DFT results

Task: estimate the LDA result for Ti2Pt2S3Se5 in Pm.
Answer: formation energy -0.83 eV per atom

Q: What does MGGAC give for Na2AlNiO4 in P2/m (at 4 GPa) (remark: not the ground state)?
A: The net magnetic moment is 0.00 μB per atom.

Task: estimate the SevenNet-l3i5 (machine-learned potential) result for Cs2RhF6 in P-3m1.
Answer: volume 20.0 Å³ per atom

Q: What does r²SCAN give for MgGaBSe2STe in P1?
A: The computed band gap is 2.55 eV.

Task: estimate the PBEsol result for stannite Cu2CdGeSe4 in I-42m.
Answer: reflectance at 589 nm 27.44 %, refractive index at 589 nm 2.977, extinction coefficient at 589 nm 0.771, refractive index at 193 nm 2.046 and extinction coefficient at 193 nm 2.087

Task: estimate the r²SCAN result for CdHgZnTe3 in P3m1.
Answer: bulk modulus 43 GPa

Q: What does LDA give for ZnAs2Te in R3m?
A: The computed band gap is 0.37 eV.

Task: estimate the SevenNet-0 (machine-learned potential) result for Pb4Zn2Se3Te3 in C2/m (at p = 1.5 GPa).
Answer: volume 28.2 Å³ per atom

Task: estimate the r²SCAN+rVV10 result for GeSnSeTe in P63mc.
Answer: volume 34.3 Å³ per atom

Q: What does r²SCAN give for NiAg2CuO4 in P2/m (-1% biaxial strain parallel to (001))?
A: The longest distance from Ag to its first shell of neighbours is 2.088 Å and the strain normal to the (001) plane is 0.487 %.

Task: estimate the EAM (force field) result for ZrCoNi in Cmcm.
Answer: shear modulus (Hill average) 48.55 GPa, Young's modulus (Hill average) 131.6 GPa, Poisson's ratio (Hill average) 0.355, longitudinal speed of sound in a polycrystal 5.138 km/s, transverse speed of sound in a polycrystal 2.433 km/s and elastic Debye temperature 337.4 K

Q: What does PBEsol give for MgMn2HfO6 in R3?
A: The largest spin moment on one atom is 3.912 μB.